Computed values

Ti<sub>2</sub>PdN (space group R-3m, rhombohedral) by HSE06 hybrid DFT => density of states within about 0.2 eV of the Fermi level 0.390 states/eV per atom, mean Fermi velocity 4.449 10⁵ m/s
GeAlSbSe (space group P3m1, trigonal) by rVV10 (remark: without LO-TO splitting) => top optical phonon 364 cm⁻¹